Simulation summary

Sc6Rh5Ir (Cmmm) by r2SCAN meta-GGA -> Sc 3d electron count per atom (filled states) 1.8, occupied Sc 3d band centre relative to E_F -2.80 eV, Rh 4d electron count per atom (filled states) 8.4, occupied Rh 4d band centre relative to E_F -2.96 eV, Ir 5d electron count per atom (filled states) 8.1, occupied Ir 5d band centre relative to E_F -3.17 eV
Sr6Mg3Zn (P21/m) by r2SCAN meta-GGA -> Zn 3d electron count per atom (filled states) 10, occupied Zn 3d band centre relative to E_F -7.14 eV
Sc5Zr3 (Cmmm) by r2SCAN meta-GGA -> Sc 3d electron count per atom (filled states) 1.8, occupied Sc 3d band centre relative to E_F -0.95 eV, Zr 4d electron count per atom (filled states) 3.3, occupied Zr 4d band centre relative to E_F -1.04 eV
trigonal Mn2PtTe6 (P-31m) by r2SCAN+rVV10 -> Mn 3d electron count per atom (filled states) 5.5, occupied Mn 3d band centre relative to E_F -3.42 eV, Pt 5d electron count per atom (filled states) 8.9, occupied Pt 5d band centre relative to E_F -4.15 eV, Te 5s electron count per atom (filled states) 1.9, occupied Te 5s band centre relative to E_F -11.55 eV
monoclinic AsN2Se2 (C2/m) by r2SCAN+rVV10 -> As 4s electron count per atom (filled states) 1.8, occupied As 4s band centre relative to E_F -10.92 eV, As 4p electron count per atom (filled states) 2.4, occupied As 4p band centre relative to E_F -4.24 eV, N 2p electron count per atom (filled states) 3.0, occupied N 2p band centre relative to E_F -6.63 eV
VCr2Ga (Ama2) by r2SCAN meta-GGA -> Ga 4p electron count per atom (filled states) 2.7, occupied Ga 4p band centre relative to E_F -3.17 eV
hexagonal Y6CoGa2 (P-62m) by r2SCAN meta-GGA -> Y 4d electron count per atom (filled states) 2.0, occupied Y 4d band centre relative to E_F -1.36 eV, Co 3d electron count per atom (filled states) 7.9, occupied Co 3d band centre relative to E_F -1.80 eV, Ga 4s electron count per atom (filled states) 1.2, occupied Ga 4s band centre relative to E_F -6.03 eV
tetragonal Sc2Fe5CoB2 (P4/mbm) by r2SCAN meta-GGA -> B 2p electron count per atom (filled states) 2.8, occupied B 2p band centre relative to E_F -3.81 eV
triclinic Eu2Mo4O15 (P-1) by r2SCAN meta-GGA -> O 2p electron count per atom (filled states) 4.7, centre of gravity of the occupied O 2p states with respect to the top of the valence band -2.13 eV
tetragonal BaZn2GaAl (I4mm) by r2SCAN meta-GGA -> Ba 5p electron count per atom (filled states) 6.0, occupied Ba 5p band centre relative to E_F -13.22 eV, Zn 3d electron count per atom (filled states) 10, occupied Zn 3d band centre relative to E_F -7.26 eV, Ga 4s electron count per atom (filled states) 1.5, occupied Ga 4s band centre relative to E_F -6.07 eV
rhombohedral Zr6CBr12 (R-3) by r2SCAN+rVV10 -> Zr 4d electron count per atom (filled states) 2.8, centre of gravity of the occupied Zr 4d states with respect to the top of the valence band -3.82 eV, C 2p electron count per atom (filled states) 3.2, centre of gravity of the occupied C 2p states with respect to the top of the valence band -4.70 eV, Br 4p electron count per atom (filled states) 5.3, centre of gravity of the occupied Br 4p states with respect to the top of the valence band -4.96 eV
Y2CoAl4Si2 (I4/mmm) by r2SCAN meta-GGA -> Si 3p electron count per atom (filled states) 3.0, occupied Si 3p band centre relative to E_F -2.96 eV
orthorhombic V2CuGa (Pmmm) by r2SCAN meta-GGA -> V 3d electron count per atom (filled states) 4.0, occupied V 3d band centre relative to E_F -1.56 eV, Cu 3d electron count per atom (filled states) 9.6, occupied Cu 3d band centre relative to E_F -3.21 eV, Ga 4s electron count per atom (filled states) 1.1, occupied Ga 4s band centre relative to E_F -7.22 eV
orthorhombic Ni8AlAs2 (Immm) by r2SCAN meta-GGA -> As 4p electron count per atom (filled states) 3.8, occupied As 4p band centre relative to E_F -5.59 eV
monoclinic Ga2(HPO3)3·4H2O (P21) by r2SCAN meta-GGA -> P 3p electron count per atom (filled states) 1.5, centre of gravity of the occupied P 3p states with respect to the top of the valence band -4.93 eV, O 2p electron count per atom (filled states) 5.0, centre of gravity of the occupied O 2p states with respect to the top of the valence band -2.81 eV
KLiPbO3 (P21/m) by r2SCAN meta-GGA -> O 2p electron count per atom (filled states) 5.1, centre of gravity of the occupied O 2p states with respect to the top of the valence band -1.31 eV